Formula & Symmetry & System & Theory & Remark & Result \\
\hline
(100)-oriented tetragonal AgMg$_{6}$Rh surface & I4/mmm & 11.4 Å film & r2SCAN+SOC & - & DOS within ~0.2 eV of E$_{F}$ 0.412 states/eV per atom \\
trigonal BiCl$_{6}$CoRb & P312 & - & r²SCAN & - & V/N 31.8 Å3/atom \\
tetragonal Ba$_{3}$KNb$_{4}$O$_{12}$ & P4/mmm & neutral Nb self-interstitial ($\mathrm{Nb_{i}}$), 40-atom cell, from the pure elements & r2SCAN+SOC & - & E$_{form}$ 6.81 eV \\
tetragonal LaMnSi & P4/nmm & neutral La antisite on the Mn site ($\mathrm{La_{Mn}}$), 24-atom cell, from the pure elements & MACE-MPA-0 (machine-learned potential) & - & E$_{form}$ 2.43 eV \\
monoclinic Cu$_{9}$Ga$_{2}$Sc & C2/m & Hg substituting for Ga ($\mathrm{Hg_{Ga}}$), 1 in 6 & r²SCAN & - & lattice constant a 8.429 Å; length of lattice vector b 4.872 Å; c lattice constant 8.342 Å; average distance from the dopant site to its 16 nearest neighbors 2.934 Å; change in average atomic volume 1.014 % \\
(100)-oriented monoclinic AgF$_{6}$GaRb surface & C2 & 11.5 Å film & LDA & - & electron affinity (EA) 7.55 eV \\
(100)-oriented tetragonal Ge$_{2}$PdRuSr surface & I$\bar{4}$m2 & 4.2 Å film & optB88-vdW & - & WF 4.04 eV \\
Ca$_{4}$PdPt$_{2}$ & - & film with its surfaces parallel to the (0001) planes, about 8 Å thick (on the ordered crystal's own axes) & LDA & - & WF 2.67 eV \\
monoclinic Te$_{3}$Zr & P2$_{1}$/m & Se substituting for Te ($\mathrm{Se_{Te}}$) (site 3 of 3), 1 in 24 & r2SCAN+D3(BJ) & - & lattice constant a 5.897 Å; length of lattice vector b 3.918 Å; c lattice constant 10.17 Å; average distance from the dopant site to its 4 nearest neighbors 2.971 Å; change in average atomic volume -0.498 % \\
tetragonal Ir$_{3}$RuSi$_{4}$Y$_{2}$ & P$\bar{4}$m2 & Sn substituting for Si ($\mathrm{Sn_{Si}}$) (site 2 of 3), 1 in 16 & optB86b-vdW & doubtful: it includes the strain energy of another functional's geometry & energy of substitution 1.52 eV \\
Mg4GaSn & P4/mmm & - & r²SCAN & - & V/N 24.0 Å3/atom \\
CuFe2S3 & Pnma & neutral Cu vacancy, 24-atom cell & AM05 & - & DOS within ~0.4 eV of E$_{F}$ 0.745 states/eV per atom; total magnetic moment per cell 0.011 μB; largest local spin magnetic moment μ$_{spin}$ 0.089 μB \\
Al$_{3}$GaN$_{3}$Sb & - & 2D sheet & r²SCAN & - & lattice constant a 3.103 Å; distance between the outermost atomic planes 10.33 Å \\
W2RhCo & I4/mmm & Ag substituting for Rh, 1 in 8 & HSE & - & DOS within ~0.4 eV of E$_{F}$ 0.385 states/eV per atom \\
(100)-oriented tetragonal NiPt$_{2}$ surface & I4/mmm & 4.1 Å film & HSE & - & magnetic moment 0.74 Bohr magnetons per atom \\
monoclinic Al$_{3}$As$_{2}$GaSb$_{2}$ & Pm & - & GW (G₀W₀@PBE) & - & calculated E$_{gap}$ 1.29 eV \\